DFT results

Compound, Symmetry, Case, Theory, Remark, Result
Al5In2P3As4, No. 160, uniaxial [0001] strain of -1.5%, r2SCAN, -, average lateral strain 0.321 %
LuLaO3, No. 187, -, HSE06, -, volume 20.0 Å³ per atom
NiPdAs, No. 189, -, PBEsol, without LO-TO splitting, highest optical phonon frequency at Γ 252 cm^-1
CuAlSnTe4, I-4, -, HSE06, -, lattice parameter along the a axis 6.082 angstrom; c-axis lattice parameter 12.04 angstrom; ρ 5.368 g/cm³; avg. NN distance r_NN 2.645 angstrom
CaGeP2O8, No. 12, -, PBEsol, -, ΔH_f -2.43 eV per atom
Hg4ZnSe5, No. 119, -, HSE06, -, theoretical minimum direct band gap 0.225 eV
PbSn4Te5, R-3m, -, r2SCAN, -, ΔH_f -0.31 eV per atom
AgPdSc2, No. 123, -, PBEsol, -, frequency of the lowest Γ-point optical mode (negative values denote imaginary frequencies) 88.93 cm^-1; ab-plane electron-phonon resistivity at 300 K 17.99 uOhm cm; phonon-induced electrical resistivity in the c direction at 300 K 19.05 uOhm cm; electron-phonon mass enhancement parameter λ 0.465; electron mean free path at 300 K 4.657 nm